Computed values

Crystal & System & Functional & Remark & Electronic contribution to the reaction energy [eV] & ΔrG at 200 °C, pi = 1 bar for every gas [eV] & ΔrG at 300 °C, pi = 1 bar for every gas [eV] & ΔrG at 400 °C, pi = 1 bar for every gas [eV] \\
\hline
balanced reaction RuO4(g) + 2 N2H4(g) ⟶ Ru(s) + 4 H2O(g) + 2 N2(g) & - & rev-vdW-DF2 & this method missed its lab check, putting depositions too far uphill & -6.83 & -9.20 & -9.65 & -10.10 \\
reaction Rh(hfac)(CO)2(g) + 2 NH3(g) → Rh(s) + CF3CHO(g) + 2 HCN(g) + 3 CO(g) + 1/2 H2(g) + 3 HF(g) & hfac: hexafluoroacetylacetonate & rev-vdW-DF2 & this method missed its lab check, putting depositions too far uphill & 5.38 & -0.09 & -1.09 & -2.10 \\